compound & symmetry & functional & arithmetic mean of the Voigt and Reuss shear moduli [GPa] & polycrystalline Young's modulus (Hill) [GPa] & Poisson's ratio (Voigt–Reuss–Hill average) & longitudinal acoustic velocity (polycrystalline average) [km s⁻¹] & polycrystalline transverse sound velocity [km s⁻¹] & Debye characteristic temperature from elastic data [K] \\
\hline
Pd3Ta & No. 59 & PET-OMat-S (machine-learned potential) & 81.20 & 215.7 & 0.328 & 4.871 & 2.465 & 329.7 \\